compound & system & theory & remark & ¹⁷O quadrupole coupling constant (C_Q) [MHz] \\
\hline
low-density non-crystalline InGaZnO4 (mass density 5.53 g/cm³) & O atom (bonded to 2 In, 1 Ga and 1 Zn; 3.24 Å from the defect) at interstitial H (charge -1; as a hydroxyl; nearest metals Zn at 2.5 Å, Zn at 2.5 Å, In at 2.6 Å, Ga at 2.7 Å and Ga at 2.9 Å) & LAK on r2SCAN geometries & such values missed their lab check; a learned potential made the glass; metals trap two of the electrons, and in HSE06 such forms are almost never as stable as charge +1 & 2.54 \\